Calculated properties

We ran r²SCAN on double perovskite FeIrLa2O6 and found that its bulk elastic modulus is 187 GPa.

When Co2ReSi2W in Cmc21 is calculated with r²SCAN, the bulk elastic modulus is 315 GPa.

We ran r2SCAN+rVV10 on Ba3Sn2O5(OH)4 in C2 and found that its bulk elastic modulus is 109 GPa.

We ran r2SCAN+rVV10 on C2PdRb2 in P-3m1 and found that its bulk elastic modulus is 37 GPa.